the gas-phase reaction MgCl(SH) → MgCl + SH | a collision-limit estimate on PBE0-D3(BJ) (remark: not checked against measurements) | common logarithm of an upper bound on the high-pressure-limit rate constant in s⁻¹ at 200 °C -20.2 | common logarithm of an upper bound on the high-pressure-limit rate constant in s⁻¹ at 300 °C -13.8 | common logarithm of an upper bound on the high-pressure-limit rate constant in s⁻¹ at 400 °C -9.3
reaction Ru(Me-amd)2(CO)* → Ru(Me-amd)2* + CO* on Ru(10-11), Me-amd: N,N'-dimethylacetamidinate | harmonic transition-state theory on optB88-vdW//rev-vdW-DF2 (remark: the same calculation in rev-vdW-DF2 missed its lab check on barriers) | log₁₀ of the forward rate constant kf (s⁻¹) at 200 °C 10.6 | log₁₀ of the forward rate constant kf (s⁻¹) at 300 °C 11.0 | log₁₀ of the forward rate constant kf (s⁻¹) at 400 °C 11.4 | log10 kb (s⁻¹ per site, unit coverages) at 300 °C 7.2
wurtzite AlN containing 8.33 at.% lutetium relative to total cations, stress-free, one quasi-random Al44Lu4N48 cell | r2SCAN+rVV10 | volume per cation 21.61 Å3 | ratio of lattice constants c/a 1.587 | mean u parameter 0.3842
(101)-oriented alpha-cristobalite SiO2 with 4.9 Q3 Si-OH surface sites per nm², band of the O-H stretch of weakly hydrogen-bonded OH bonded to Si (the lower in wavenumber of 2 such; one mode per cell) at the reacting site after the step O-H* + MoOCl4 → O-MoOCl3* + HCl, 1.6 nm² cell | r2SCAN+rVV10 (remark: such values missed their lab check in r2SCAN+rVV10; the product may have lower forms; rough for a hydrogen-bonded group) | anharmonic wavenumber ν̃_anh (Morse approximation) 3460 cm^-1
InGaZnO4 quenched into the amorphous state at 3 K ps⁻¹, Zn atom (neighbours O at 1.93, 1.93, 2.04 and 2.05 Å; H at 1.74 Å; nearest metal In at 2.90 Å; 1.74 Å from the defect) at interstitial H (charge 0; as H on metal; nearest metals Zn at 1.7 Å, In at 2.4 Å, Ga at 2.5 Å, Ga at 2.6 Å and In at 3.0 Å) | HSE06 on r2SCAN geometries (remark: a learned potential made the glass; this form is never the stable one in HSE06) | s-like net spin within the atom's PAW radius -0.013 electrons | p component of the local spin magnetization in the PAW sphere 0.004 electrons | atomic d spin population ρd within the PAW radius 0.065 electrons
a-In-Ga-O (cation ratio In:Ga = 3:1), O atom (bonded to 3 Ga; 2.76 Å from the defect) at interstitial H (charge -1; as H on metal; nearest metals In at 1.8 Å, In at 2.0 Å, Ga at 3.3 Å, Ga at 3.4 Å and Ga at 3.5 Å) | r2SCAN (remark: not checked against measurements; a learned potential made the glass; usually not the lowest form at this charge; includes a lasting rearrangement of the glass; without the cell's charged background, about 0.2 eV higher per unit of positive charge; with the core hole its sign may differ) | initial-state contribution to the O 1s binding energy shift from the average over O atoms in the defect-free film 0.49 eV | O 1s binding energy shift in the initial-state approximation, relative to the same atom without the defect -0.28 eV
gas-phase DEA reaction e⁻ + NbO → Nb + O⁻ | PBE0-D3(BJ)//ωB97X-D3(BJ) (remark: not checked against measurements) | minimum energy thermochemically required for the reaction at 0 K 5.96 eV
wurtzite AlN in which Mg replaces 6.25% of the cations and 2.08% of the N sites are left vacant for charge compensation, stress-free, one quasi-random Al45Mg3N47 cell, single domain | LDA (remark: not checked against measurements) | elastic tensor component C11 360 GPa | elastic tensor component C12 137 GPa | elastic tensor component C13 110 GPa | elastic tensor component C33 324 GPa | elastic tensor component C44 105 GPa
oxygen vacancy near the a-ZrO2/a-Al2O3 interface, 1.7 Å into the amorphous ZrO2 from interface 2, at a site bonded to 1 Al + 2 Zr | TASK (remark: one site in one model; shallow levels aren't counted; a nearby site is lower; a lower state of another sort isn't counted; includes a wider rearrangement of the stack; the carrier is trapped on other atoms nearby; a lower structure may be missing) | stable charge state q at EF = EV (amorphous ZrO2) 2 e | stable charge state with the Fermi level at the conduction band minimum of a-ZrO2 0.00 e
a regular O atom near the interface of amorphous Al2O3 on amorphous InGa3Zn2O8, 5.2 Å into the amorphous Al2O3 from interface 1, total charge +1, reaction: O-H → H on another O, sought towards the channel's middle | r2SCAN + transition-state theory with a kT/h prefactor (remark: one path at one site in one model; not checked against measurements) | zero-point-corrected log10 of the reverse reaction rate in s⁻¹ at 125 °C 0.9 | zero-point-corrected log10 of the reverse reaction rate in s⁻¹ at 400 °C 6.0
appearance of Fe⁺ from gas-phase FeI under electron impact (co-products: I + 2 e⁻) | PBE0-D3(BJ)//ωB97X-D3(BJ) (remark: not checked against measurements; includes a large, rough spin-orbit shift; a ground state's spin is unsure) | minimum energy thermochemically required for the reaction at 0 K 10.08 eV
adsorbed CHCHCH on Co/Si-terminated CoSi2(110) | RPBE//rev-vdW-DF2 (remark: the same calculation in rev-vdW-DF2 missed its lab check) | ΔEf [CH4(g)/H2(g) reference] 3.12 eV
gas-phase ion-pair formation e⁻ + Al(NMe2) → Al⁺ + NMe2⁻ + e⁻ | CCSD(T)//ωB97X-D3(BJ) (remark: not checked against measurements) | minimum energy thermochemically required for the reaction at 0 K 9.26 eV
S segregated to the Σ75 (3 -4 0)/(2 -11 10) asymmetric grain boundary (52.2°) in fcc Cu, lowest arrangement found, 2.09 solute atoms per nm² | PBEsol (remark: not checked against measurements; the solute changed the boundary's structure) | E_seg relative to the most stable site in bulk Cu, averaged per solute atom (negative if bound) -1.04 eV
the reaction Al(CH3CH(CH2)CH3)* → Al* + CH3CH(CH2)CH3* on Al/Sc-terminated Al3Sc(111) | harmonic transition-state theory on optB88-vdW//rev-vdW-DF2 (remark: the same calculation in rev-vdW-DF2 missed its lab check on barriers) | log₁₀ of the forward rate constant kf (s⁻¹) at 200 °C 0.8 | log₁₀ of the forward rate constant kf (s⁻¹) at 300 °C 2.9 | log₁₀ of the forward rate constant kf (s⁻¹) at 400 °C 4.4 | log10 kb (s⁻¹ per site, unit coverages) at 300 °C 6.0
zinc-blende InP, tungsten in an interstitial position | r2SCAN+rVV10 with HSE06 band edges (remark: a lower state may be missing; spin-orbit coupling matters here, and is left out; less sure for a partly filled d or f shell) | (+/2+) level relative to the valence band maximum 0.86 eV | (+/2+) level's depth below the conduction band minimum 0.55 eV
a shorted capacitor of polar (Pca21) HfO2 (001) between W(110) electrodes, 8 cation planes thick, bcc W strained to fit the film, abrupt single-domain model, polarization counted from cubic fluorite, at the interface that the polarization points toward | r2SCAN+rVV10 (remark: not checked against measurements) | d_int (last cation plane of the film to first plane of the electrode) 2.55 Å | Δz_buckling (first electrode layer) 0.37 Å | QTAIM charge per unit area on the closer half of the electrode -0.16 e/nm² | mean Bader charge q_Bader of the film's outermost O -1.26 e | height of the film's outermost O atom relative to its last cation plane 0.86 Å
prereaction complex for gas-phase formation of CuH(SiHCl2)Cl from CuCl and SiH2Cl2 by oxidative addition (OA), singlet | r2SCAN-D4//ωB97X-D3(BJ) (remark: not checked against measurements) | H(298 K) − ΣH(free reactants, 298 K) -107.9 kJ mol⁻¹
RhSi [Pnma], substitutional phosphorus on the rhodium site | r2SCAN | ΔV_rel, 192-site supercell 5.6 Å3 | separation between the defect atom and its nearest Si neighbour 2.27 Å | P defect-atom offset from the site center, Δr 0.48 Å | Bader charge on the P point-defect atom -1.19 e
a free-standing (001) film of 3 cation layers cut from polar orthorhombic (Pca21) HfO2, polar axis c, with 2 H2O taken up on each face and 1 × (H⁺ taken off on the positive face and H⁺ added on the negative face) per 26 Å² cell | r2SCAN+rVV10 (remark: not checked against measurements) | polar displacement ratio u_mid/u_bulk (mid-film component along u_bulk) 106 % | in-plane polar displacement of cations relative to anions at the film centre (magnitude) 0.035 Å | mid-slab polar offset of cations from anions in the direction of the positive surface 0.306 Å
SnF4(001), reaction SnCl3* + F* + HCl(g) → SnCl4* + HF(g) at a top Sn atom (originally bonded to 6 F), 1.65 nm² cell | ωB97M-V//r2SCAN+rVV10 (remark: not checked against measurements; a state may be metastable) | reaction energy ΔE for taking up the ligand 0.39 eV
an O vacancy with added 2 H near the interface of monoclinic HfO2(001) on amorphous SiO2, 1.5 Å into the monoclinic HfO2 from interface 1 | r2SCAN (remark: one site in one model; not checked against measurements) | total binding energy with respect to 2 isolated H atoms (positive = stable), with the charge state held at +2 6.22 eV | total binding energy with respect to 2 isolated H atoms (positive = stable), with the charge state held at +1 4.92 eV | total binding energy with respect to 2 isolated H atoms (positive = stable), with the charge state held at 0 6.21 eV | total binding energy with respect to 2 isolated H atoms (positive = stable), with the charge state held at -1 6.49 eV | total binding energy with respect to 2 isolated H atoms (positive = stable), with the charge state held at -2 6.85 eV | binding energy (positive if bound) relative to 2 free H atoms (Fermi level at mid-gap of monoclinic HfO2) 6.22 eV
the reaction TiHN* → TiN* + H* on N/Ti-terminated TiN(100) | RPBE//rev-vdW-DF2 (remark: this method puts whole depositions too far uphill) | surface reaction energy ΔE, each adsorbate in its own cell 0.99 eV
gaseous Ge(O)H2, name: dihydridooxogermanium | ωB97M-V without VV10//ωB97X-D3(BJ) | magnitude of the dipole moment 4.15 D
the gas-phase dissociation BEtCl2 → BCl2 + C2H5 | PBE0-D3(BJ)//ωB97X-D3(BJ) (remark: not checked against measurements) | bond cleavage energy at 0 K 4.24 eV
N,N'-dimethylacetamidinate (Me-amd) adlayer on Ni/Si-terminated NiSi(111), 1.54 nm² cell, Me-amd: N,N'-dimethylacetamidinate | rev-vdW-DF2 | eΦ at an adsorbate coverage of 2.6 per nm² 3.44 eV | Bader net charge per adsorbed species (mean) at 2.6/nm² -2.00 e | eΦ at an adsorbate coverage of 3.2 per nm² 1.81 eV | Bader net charge per adsorbed species (mean) at 3.2/nm² -0.91 e | eΦ at an adsorbate coverage of 3.9 per nm² 1.71 eV | Bader net charge per adsorbed species (mean) at 3.9/nm² -0.90 e
dissociation of gas-phase AlCl2(NH3) on electron capture into neutral Cl and a loose fragment complex of overall formula AlCl(NH3)⁻ | PBE0-D3(BJ)//ωB97X-D3(BJ) (remark: not checked against measurements) | minimum energy thermochemically required for the reaction at 0 K 3.80 eV
reaction Mo(CH2CHCH2)Cp(CO)2(g) + 5 NH3(g) → Mo(s) + CH2CCH2(g) + 5 HCN(g) + 2 CO(g) + 8 H2(g) | optB88-vdW//rev-vdW-DF2 (remark: this method missed its lab check, putting depositions too far uphill) | reaction energy from total electronic energies 13.17 eV | ΔrG at 200 °C, pi = 1 bar for every gas 4.44 eV | ΔrG at 300 °C, pi = 1 bar for every gas 3.05 eV | ΔrG at 400 °C, pi = 1 bar for every gas 1.64 eV
gas-phase DEA channel SiCl2(OH) + e⁻ → SiCl2⁻ + OH | ωB97M-V//ωB97X-D3(BJ) (remark: not checked against measurements) | minimum energy thermochemically required for the reaction at 0 K 2.32 eV
fragmentation of gaseous P(SiH3)2 into P(SiH3) and SiH3⁻ upon electron capture | ωB97M-V//ωB97X-D3(BJ) (remark: not checked against measurements) | minimum energy thermochemically required for the reaction at 0 K 1.51 eV
hydroxylated wurtzite ZnO(0001), OH_br density = 5.6 nm⁻² (br = bridging), reaction O-H* + O-GaMe2* → (O)2GaMe* + CH4 (later ligand exchange; following O-H* + GaMe3 → O-GaMe2* + CH4; the grafted Ga is bonded to one O and one OH of the surface), 1.08 nm² cell | r2SCAN+rVV10 (remark: this method missed its lab check on barriers; may be largely strain; the polar slab has an unscreened field) | energy barrier measured from an intermediate 1.09 eV | reverse reaction barrier measured from an intermediate 0.96 eV
C [Fd-3m], ruthenium on a lattice site, net spin 1 μB at charge +1 and 0 μB at charge 0 | r2SCAN (remark: one charge would lose its carrier to a band; such values missed their lab check) | E_rel (q = +1, from the q = 0 geometry) 0.05 eV | Huang–Rhys factor on the q = +1 potential energy surface, starting from the q = 0 structure 0.59 | ħΩ (charge +1, +1/0 configuration coordinate) 87 meV | E_rel (q = 0, from the q = +1 geometry) 0.07 eV | Huang–Rhys factor on the q = 0 potential energy surface, starting from the q = +1 structure 0.67 | ħΩ (charge 0, +1/0 configuration coordinate) 98 meV